Calculated properties

When Nb3MoC4 (R-3m) is calculated with hybrid DFT (HSE06), the formation energy per atom is -0.5 eV/atom. When Ti4Co3IrSb4 (P-43m) is calculated with DFT (PBEsol), the formation energy per atom is -0.7 eV/atom. We ran LAK on In7N2P5 (I-4m2) and found that its formation energy per atom is -0.3 eV/atom. When Fe7Mn (Pmmm) is calculated with DFT (r2SCAN), the formation energy per atom is 0.1 eV/atom. When YAlB2O6 (R-3) is calculated with hybrid DFT (HSE06), the formation energy per atom is -3.1 eV/atom. When BaGaSiF (P4/nmm) is calculated with DFT (LDA), the formation energy per atom is -1.8 eV/atom. We ran DFT (PBEsol) on Au5NiAs (P4/mmm) and found that its formation energy per atom is 0.1 eV/atom. When LiLa2AuO2S2 (P-4m2) is calculated with hybrid DFT (HSE06), the formation energy per atom is -2.4 eV/atom. When BaMnAs (P4/nmm) is calculated with MS2 (remark: doubtful: it includes the strain energy of another functional's geometry), the formation energy per atom is -0.6 eV/atom. We ran DFT (PBEsol) on Sc3AgZn2 (P-3m1) and found that its formation energy per atom is -0.3 eV/atom. We ran DFT (r2SCAN) on Cu2CdGeS2Se2 (C2) and found that its formation energy per atom is -0.5 eV/atom. When Mg2ScNbO6 (Fm-3m) is calculated with hybrid DFT (HSE06), the formation energy per atom is -2.5 eV/atom. When RuNi4Si5 (Cmmm) is calculated with PET-OMat-S (machine-learned potential), the formation energy per atom is -0.3 eV/atom. When HfCuF6 (R-3) is calculated with DFT (r2SCAN), the formation energy per atom is -3.2 eV/atom. We ran DFT (r2SCAN) on Ti3Mo3C4 (P3m1) and found that its formation energy per atom is -0.3 eV/atom. When W2HfS2Se4 (P3m1) is calculated with DFT (r2SCAN) (remark: doubtful: it includes the strain energy of another functional's geometry), the formation energy per atom is -0.8 eV/atom. When TiMnCo4Si2 (P4/nmm) is calculated with DFT (r2SCAN) (remark: doubtful: it includes the strain energy of another functional's geometry), the formation energy per atom is -0.6 eV/atom. We ran DFT (r2SCAN) on BePbSn2As4 (I-4) and found that its formation energy per atom is 0.0 eV/atom. We ran DFT (PBEsol) on VNi (P4/mmm) and found that its formation energy per atom is -0.2 eV/atom. When CdIn2SnAs3P (Cm) (Cm configuration, 50% heteroatomic pairs) is calculated with PET-OMAD-S (machine-learned potential), the formation energy per atom is -0.1 eV/atom. We ran DFT (r2SCAN) on ordered Cd0.75Zn0.25S0.75Se0.25 (Amm2) and found that its formation energy per atom is -0.8 eV/atom. We ran hybrid DFT (HSE06) on BiFeO3 (R3m) (remark: doubtful: it includes the strain energy of another functional's geometry) and found that its formation energy per atom is -1.4 eV/atom. As measured, Li2MoO4 (R-3) has a formation enthalpy of -363.36 kcal/mol (298 K). We ran vdW-DF-C09 on spinel Li2MoO4 and found that its formation energy per atom is -2.4 eV/atom. We ran rev-vdW-DF2 on ZrV2SeS5 (Cm) and found that its formation energy per atom is -1.1 eV/atom. When MgNi2O3 (C2/m) is calculated with optPBE-vdW (remark: doubtful: it includes the strain energy of another functional's geometry), the formation energy per atom is -1.6 eV/atom. When LiInGeS4 (I-4) is calculated with GAM, the formation energy per atom is -0.6 eV/atom. When Sc4SiGeTe2 (P2/m) is calculated with SCAN (remark: doubtful: it includes the strain energy of another functional's geometry), the formation energy per atom is -1.1 eV/atom. When SnSc2Te4 (R3m) is calculated with rev-vdW-DF2, the formation energy per atom is -0.9 eV/atom. When Sr2Pd4ZnGe3 (P-4m2) is calculated with SevenNet-0 (machine-learned potential), the formation energy per atom is -0.7 eV/atom. When TaWN2 (Imm2) is calculated with hybrid DFT (HSE06), the formation energy per atom is -0.7 eV/atom. When VSn3S4Te4 (P3m1) is calculated with rMS-RPBEl (remark: doubtful: it includes the strain energy of another functional's geometry), the formation energy per atom is -0.2 eV/atom. When Zr2NiRu (Pmc2_1) is calculated with DFT (r2SCAN), the formation energy per atom is -0.5 eV/atom.